Calculated properties

Within r²SCAN+rVV10, a surface Y atom (bonded to 6 O, and to O of the adsorbate; 1.5 Å below the adsorbate-free surface's top heavy atom; one of 2 alike) beside reacted HCOOH (split into CHO2 (on Y) and H (on O)) on surface-hydroxylated bixbyite-structured Y<sub>2</sub>O<sub>3</sub>(111) bearing 3.1 bridge-bonded OH per nm² (adsorbate coverage of 0.52 per nm²) (remark: other products may be lower) is found to have a shortest bond length Y-O of 2.22 Å, a longest bond length Y-O of 2.90 Å and a bond length Y-O (to the adsorbate) of 2.74 Å.